DFT results

We ran HSE06-D3//r2SCAN+rVV10 on Si(nPr)(OMe)3 adsorbed on Si(100)-(2×1), with one Cl on each dimer atom (adsorbed as the whole molecule, 0.42 per square nanometre) (remark: not checked against measurements) and found that its binding energy to the surface (negative if bound) is -0.54 eV.
When SiCl₄ on unpassivated CoSi₂(111), Si-Co-Si trilayer-terminated (adsorbed as the whole molecule, 0.91 per square nanometre) is calculated with r2SCAN+rVV10 (remark: not checked against measurements; at best metastable, as a reacted form is lower in r2SCAN+rVV10), the binding energy to the surface (negative if bound) is -0.41 eV.